Simulation summary

At the LAK + Boltzmann transport with a constant mean free path level, ZrSiTe (space group P4/nmm) (r2SCAN structure) (remark: the same calculation in r2SCAN missed its lab check; without dispersion, so weakly bound layers or chains may lie too far apart; so anisotropic that a polycrystal's value can lie far from the mean) shows an ordinary Hall coefficient R$_0$ at 295 K in a weak field parallel to a (negative for electron-like carriers) of -13.8 ×10⁻¹⁰ m³/C, an ordinary part of the weak-field Hall coefficient at 295 K for H//c (R$_H$ < 0 if electron-like) of 1.07 ×10⁻¹⁰ m³/C and an ordinary Hall coefficient R$_0$ in the weak-field limit at 295 K, averaged over directions (negative for electron-like carriers) of -8.82 ×10⁻¹⁰ m³/C.